Computed values

[HSE06 hybrid DFT] tetragonal PbTiO3 (P4mm), Be on Ti's site: shortest Be–O bond length, q = 0 = 1.53 angstrom, displacement of Be from the lattice site in charge state 0 = 1.14 angstrom, shortest Be–O bond length, q = -2 = 1.53 angstrom, displacement of Be from the lattice site in charge state -2 = 0.82 angstrom
[DD-RSH-CAM] ZrSiO4 (I41/amd), Be on Zr's site: shortest Be–O bond length, q = +3 = 1.55 angstrom, displacement of Be from the lattice site in charge state +3 = 1.24 angstrom, shortest Be–O bond length, q = +2 = 1.55 angstrom, displacement of Be from the lattice site in charge state +2 = 1.20 angstrom, shortest Be–O bond length, q = 0 = 1.55 angstrom, displacement of Be from the lattice site in charge state 0 = 1.27 angstrom